V2Pd3Pt3 (Fmmm) by hybrid DFT (HSE06) → compression modulus 205 GPa
Ru4Co (Immm) by PET-OMat-S (machine-learned potential) → compression modulus 261 GPa
BeMnO2 (I-42d), keeping the BeMgO2 lattice by DFT (r2SCAN) → compression modulus 211 GPa
La3In2Ga (P-3m1) by hybrid DFT (HSE06) → compression modulus 53 GPa
PdInCl6 (P-1) by PET-OMAD-S (machine-learned potential) → compression modulus 28 GPa
Cr2Rh2CoNi (Pm) by PET-OMat-S (machine-learned potential) → compression modulus 203 GPa
Hf3Si5Ge (C2), on the lattice of Ti3Si5Ge by DFT (PBEsol) → compression modulus 240 GPa
BaP2HfO6 (R-3m), keeping the BaB2HfO6 lattice by DFT (PBEsol) (remark: doubtful: a control may not isolate what it is meant to, or may not be quite as described) → compression modulus 111 GPa